Si, Y_{i} center, charge 0, spin 3/2, about Td symmetry, nucleus: Si with 4 Si at 2.33 to 2.35 Å, 4.56 Å from the atom with the most spin, mean of 12 alike by DD-PBE0 on HSE06 geometries (remark: the ground state is unsure; probably depends on the cell's size) => spin density integrated over the atom's Voronoi cell 0.018 electrons